Calculated properties

HSE06 predicts that NbAu2Co (space group P4/mmm) (remark: doubtful: the cell isn't fully relaxed) has a bulk elastic modulus of 153 GPa.

r2SCAN predicts that SnGa₃Co₄ (space group #166) has a bulk elastic modulus of 170 GPa.

PET-MAD-S 1.6 (machine-learned potential) predicts that InB2NSb2 (space group P3m1) has a bulk elastic modulus of 94 GPa.

HSEsol gives PdOsSc₂ (space group #123) a bulk elastic modulus of 152 GPa.

PBEsol predicts that Ni₂Ir₇ (space group #162) (on the lattice of Co7Ni2) has a bulk elastic modulus of 1040 GPa.

SevenNet-l3i5 (machine-learned potential) predicts that HoNaRbKF₆ (space group #129) has a bulk elastic modulus of 31 GPa.

vdW-DF3-opt2 gives 2H-niobium(IV) selenide (remark: doubtful: a label or description may not fit the structure that was computed) a bulk elastic modulus of 47 GPa. In experiments on it, the bulk modulus is 41 GPa.

PET-OMat-S (machine-learned potential) gives GaNiHf₄N₂ (space group #187) a bulk elastic modulus of 163 GPa.

r2SCAN predicts that Cu₃Au₄Pt (space group #47) (on the lattice of NiAu4Cu3) has a bulk elastic modulus of 218 GPa.

PET-OMat-S (machine-learned potential) predicts that Co₃Al₃Ti₂ (space group #166) has a bulk elastic modulus of 139 GPa.

MACE-MPA-0 (machine-learned potential) predicts that IrZrLiSi (space group #216) has a bulk elastic modulus of 206 GPa.

PET-MAD-S 1.6 (machine-learned potential) gives Cu2GeS3 (space group Cm) (Cm order) a bulk elastic modulus of 73 GPa.

PET-OMat-S (machine-learned potential) predicts that Ga₂BeSiN₄ (space group #121) has a bulk elastic modulus of 189 GPa.

PBEsol predicts that KH2PO3Se (space group Cm) has a bulk elastic modulus of 24 GPa.

PBEsol predicts that Ag₃Nb₄ (space group #191) has a bulk elastic modulus of 173 GPa.

MACE-MPA-0 (machine-learned potential) predicts that LuSr₂SbO₆ (space group #12) has a bulk elastic modulus of 137 GPa.

PET-OMat-S+D3(BJ) (machine-learned potential) gives AlSI (space group #11) a bulk elastic modulus of 14 GPa.

MACE-MPA-0 (machine-learned potential) predicts that SnLaSbO₆ (space group #163) has a bulk elastic modulus of 124 GPa.

EAM (force field) predicts that AlMo5W3 (space group Imm2) has a bulk elastic modulus of 261 GPa.

rVV10 predicts that NbTeSe (space group P-3m1) has a bulk elastic modulus of 39 GPa.

MACE-MPA-0 (machine-learned potential) gives Sc2Rh4GaAl (space group P4/mmm) a bulk elastic modulus of 173 GPa.

GFN1-xTB (tight binding) predicts that Cu₃BrI₂ (space group #44) has a bulk elastic modulus of 52 GPa.

SevenNet-0 (machine-learned potential) gives Co₂Ru₄NbMo (space group #25) a bulk elastic modulus of 230 GPa.

PET-OMat-S (machine-learned potential) predicts that Al₃PdNi₄ (space group #123) has a bulk elastic modulus of 166 GPa.